gaseous Co(MeCp)(cod) (cod: 1,5-cyclooctadiene) was studied in PBE0-D3(BJ), where its shortest Co-C bond in the coordination sphere of the central atom equals 1.994 angstrom, its maximum Co-C distance between the central atom and its ligands equals 2.092 angstrom, its intrinsic atomic orbital (IAO) charge of the central Co atom equals 0.84 e and its QTAIM atomic charge q(Co) at the central atom equals 0.64 e.